{"compound": "monoclinic FeRhS₄", "space_group": "P2₁/c", "system": "neutral point defect S_Rh, 24-atom supercell", "method": "PBEsol+DMFT", "maximum dynamically screened moment of a d shell in the paramagnetic state [μ_B]": 0.344, "instantaneous d-shell moment (maximum over sites) [μ_B]": 1.606}